First-principles data

Crystal; Symmetry; Functional; Result
Au2 Cr1 Pd3; #65; DFT (r2SCAN); "bulk/shear modulus ratio 3.43; longitudinal sound velocity 4.09 km s⁻¹; shear wave velocity 1.87 km s⁻¹; Debye-averaged speed of sound 2.11 km s⁻¹; Debye characteristic temperature 251 K; amorphous limit of the lattice thermal conductivity 0.69 W/m-K"
Al2 Cs3 H9; #194; DFT (r2SCAN); ΔEf -0.34 eV/atom
N1 Zr6; #162; DFT (r2SCAN); "elastic constant C11 194 GPa; elastic constant C12 75.4 GPa; elastic constant C13 68.3 GPa; elastic constant C33 196 GPa; elastic constant C44 51.2 GPa; elastic constant C15 3.3 GPa"
Ca1 Po4 Y2; #10; hybrid DFT (HSE06); "calculated smallest direct band-gap energy Eg,dir 0.95 eV; calculated band gap in the presence of spin-orbit coupling 0.07 eV; calculated min. direct gap (incl. SOC) 0.07 eV"
Pt5 Rh4 Ru1; #123; DFT (r2SCAN); "volume-normalized absorption cross section of a small nanosphere in water (400–700 nm) 7.8 μm²/μm³; volume-normalized absorption cross section of a small nanosphere in water (700–1350 nm) 1.6 μm²/μm³"
C6H11N2O4P; P-1; r²SCAN+rVV10; "elastic constant C11 30.3 GPa; elastic constant C12 7.8 GPa; elastic constant C13 8.4 GPa; elastic constant C22 35.2 GPa; elastic constant C23 4.7 GPa; elastic constant C33 32.7 GPa"
Ca1 Mn2 O6 Y1; #31; r²SCAN+U; "Y 4d orbital occupancy per atom 1.2; centroid of the occupied Y 4d PDOS (EF = 0) -4.26 eV; Mn 3d orbital occupancy per atom 4.9; centroid of the occupied Mn 3d PDOS (EF = 0) -4.69 eV; O 2p orbital occupancy per atom 5.1; centroid of the occupied O 2p PDOS (EF = 0) -3.80 eV"
In1 Rh2 Ta1; #123; DFT (r2SCAN); "ε′(633 nm) -1.1; ε″(633 nm) 21"
In2GaBr3; Immm; r²SCAN+rVV10; "hole effective mass along [001] 0.29 mₑ; hole effective mass along the b axis 0.30 mₑ; hole effective mass along a 0.33 mₑ"
Au2 Ca1 La1; #38; DFT (r2SCAN); "L* value 78; CIELAB red-green coordinate a* 4; CIELAB b* 17; chroma in the CIE L*a*b* colour space 17"
B5 In1 Ir6; #12; DFT (r2SCAN); "Ir 5d contribution to N(EF) in states per eV per Ir atom 0.45; In 5s contribution to N(EF) in states per eV per In atom 0.21; In 5p contribution to N(EF) in states per eV per In atom 0.15; B 2p contribution to N(EF) in states per eV per B atom 0.10"
lanthanum(III) selenide; #11; r²SCAN+rVV10; nearest-neighbour La–Se distance 2.86 angstrom
Mg4ZrTa3N8; R-3m; DFT (r2SCAN); "ε′(633 nm) 1.3; ε″(633 nm) 0.47"
La2Zn4GaSi3; P-4m2; DFT (r2SCAN); "electric field gradient (EFG) Vzz at lanthanum nuclei 4.77 ×10²¹ V/m²; quadrupole asymmetry parameter for lanthanum 0.37; magnitude of e²qQ/h at the La site 23.8 MHz; highest nuclear quadrupole resonance frequency of lanthanum 5.02 MHz; electric field gradient (EFG) Vzz at gallium nuclei -9.74 ×10²¹ V/m²; quadrupole asymmetry parameter for gallium 0.00"
C7H7BO3; C2/c; r²SCAN+rVV10; "O 2p orbital occupancy per atom 4.8; DOS-weighted average of E − E_VBM over occupied O 2p states -3.64 eV"
Ba2Bi2Si4O13; C2/c; DFT (r2SCAN); "nearest-neighbour Si–O distance 1.61 angstrom; nearest-neighbour Bi–O distance 2.17 angstrom; nearest-neighbour Ba–O distance 2.70 angstrom"